* orthorhombic silver potassium carbonate (Ibca): DD-RSH-CAM calculated largest spacing between adjacent energy levels near the Fermi level 5.663 eV, calculated energy of the lowest unoccupied state relative to the highest occupied state 5.663 eV
* tetragonal BaCuAsS₄ (I-4): DFT-PBEsol shear modulus (VRH average) 12.75 GPa, modulus of elasticity (Hill average) 33.66 GPa, elastic constant C11 58.63 GPa, elastic constant C12 18.76 GPa